Calculated properties

V2Al3 [P4132], (001) surface, 11.6 Å film / HSEsol (remark: doubtful: it includes the strain energy of another functional's geometry) / surface energy: 1.89 J m⁻²
LaScNi2Ga2 [P-3m1], (10-10) surface, 3.7 Å film / GGA-PBEsol / surface energy: 1.73 J m⁻²